Calculated properties

Crystal; Case; Functional; Remark; Core-level In 3d binding-energy shift (relative to its element's mean in the defect-free film, mean over 5 sites where that is In) [eV]; Core-level In 3d binding-energy shift (relative to its element's mean in the defect-free film, lowest of 5 sites where that is In) [eV]; Core-level In 3d binding-energy shift (relative to its element's mean in the defect-free film, highest of 5 sites where that is In) [eV]; Core-level Zn 2p binding-energy shift (relative to its element's mean in the defect-free film, mean over 7 sites where that is Zn) [eV]; Core-level Zn 2p binding-energy shift (relative to its element's mean in the defect-free film, lowest of 7 sites where that is Zn) [eV]; Core-level Zn 2p binding-energy shift (relative to its element's mean in the defect-free film, highest of 7 sites where that is Zn) [eV]
a-InGaZnO4 (cooling rate 3 K/ps); nearest metal to an H on metal at an O vacancy holding one H (charge +1); LAK ΔSCF on r2SCAN geometries; "not checked against measurements; a learned potential made the glass; without the cell's charged background, about 0.2 eV higher per unit of positive charge; some sites include a lasting rearrangement of the glass"; 0.20; -0.31; 0.71; 0.24; -0.12; 0.73